Cu3VO4 (I-42m) by r²SCAN+U => V/N 11.5 A^3/atom
NaH4BO4 (C2) by r²SCAN => total magnetic moment per atom 0.00 μB per atom
LaMo6S8 (R-3) by r²SCAN => total magnetic moment per atom 0.00 μB per atom
LiGd2MoO6 (P-1), element: Li by r²SCAN => mean potential for lithium intercalation 1.09 V
Li2CuN (P6/mmm) by r²SCAN => D_calc 3.54 g/cm3, energy above the convex hull of competing phases 35 meV per atom, atomization energy per atom 3.29 eV per atom, density of states at the Fermi level 0.04 per eV per atom
Fr2NaAcCl6 (Fm-3m) by r²SCAN => ε∞ (r2SCAN) 2.56
VWN2 (Pbcm) by r²SCAN => D_calc 11.11 g/cm3, energy above the convex hull of competing phases 114 meV per atom, atomization energy per atom 6.35 eV per atom
CsBa2Cr2F11 (I4/mmm) by a test of r²SCAN+U's magnetic order (no splitting calculated) => HSE06 mean altermagnetic band splitting 0.000 eV
Na2CoS2 (Ibam) by PBEsol+DMFT at 600 K => magnetic-ion share of the DOS at whichever edge of that gap has the smaller share 73 %
ReMn3H2 (P-3m1) by GGA-PBE => G 177 GPa, E 437 GPa
EuSO4 (R3m) by r²SCAN+rVV10 (remark: the magnetic order is undecided) => largest atomic magnetic moment 6.77 μB, saturation magnetic polarisation Js 1.03 T, energy advantage of parallel spin alignment over the best alternative arrangement 0.0 meV per magnetic atom
Ni5PtZn2 (P-4m2) by r²SCAN => formation energy per atom -0.18 eV per atom
WOsB6 (Imm2) by GGA-PBE => V/N 8.6 A^3/atom
inverse spinel CuFe2O4 (Imma) by r²SCAN => V/N 10.5 A^3/atom
Y4Ir (Pbcm) by r²SCAN => largest atomic magnetic moment 0.26 μB, saturation magnetic polarisation Js 0.08 T, absolute DOS spin polarization at EF 9 %, energy advantage of parallel spin alignment over the best alternative arrangement 27 meV per magnetic atom
elpasolite Cs2KAlF6 (Fm-3m) by r²SCAN => D_calc 4.25 g/cm3, energy above the convex hull of competing phases -34 meV per atom, atomization energy per atom 4.57 eV per atom
MnFeAlB2 (Cmcm), double counting: fixed, kelvin: 600 by PBEsol+DMFT at 600 K with a fixed double counting, paramagnetic => band gap of the paramagnetic state from DMFT 0.0 eV, m*/m_DFT from DMFT 2.3, coefficient of the T-linear electronic heat capacity per formula unit in DMFT 37.4 mJ/(mol K²), largest screened local moment along one axis from paramagnetic DMFT 0.8 μB, maximum root-mean-square z component of the instantaneous local moment in DMFT 1.99 μB
Ca2CuFeN2 (P42/mcm) by HSE => calculated E_gap 0.28 eV
AlNbO4 (Cmc21) by r²SCAN+rVV10 => V/N 11.7 A^3/atom
Li5CSe2 (Immm) by r²SCAN => total magnetic moment per atom 0.00 μB per atom
Fe2O(AsO4) (C2/m) by r²SCAN => degree of spin polarisation of a current flowing in the best direction 0.0 %, largest altermagnetic splitting between spin-up and spin-down bands 0.00 eV, average altermagnetic spin splitting 0.000 eV, energy of the lowest non-altermagnetic order relative to the lowest altermagnetic order -36.8 meV per magnetic atom
KMnO2 (C2/m), double counting: following, kelvin: 600 by PBEsol+DMFT at 600 K => relative DMFT spectral weight of the magnetic ions at the poorer gap edge (taken as 0 for no gap or a gap set by a wide band) 60 %
Rb2GeSe3 (C2/m) by GGA-PBE => formation energy per atom -0.88 eV per atom
Rb2CuCl3 (Pnma) by HSEsol => V/N 27.8 A^3/atom